Q: What does vdW-DF3-opt2 give for AsP₅ in No. 8?
A: The calculated band gap is 0.27 eV.

Task: estimate the hybrid DFT (HSE06) result for NaMg2AlS4 in I-42m (+2.4% biaxial strain in the (100) plane, other dimensions held).
Answer: calculated band gap 4.19 eV